DFT results

formula	space group	theory	range-separation parameter μ [Å⁻¹]
NbVO5	Pnma	a fit to the RPA's screening (on r²SCAN's bands)	1.18